r2SCAN predicts that the recoil ejection of H from the surface of Si(100)-(2×1), with one OH and one H on each dimer, and every OH on the same side of the row (kick along the outward normal to the H atom, which has 1 H-O bond to the surface and is outermost, 1.18 nm² cell at 0 K) (remark: this method missed its lab check on differences between elements' cohesive energies) has a vertical dissociation energy for removing a neutral hydrogen atom at fixed geometry of 4.58 eV.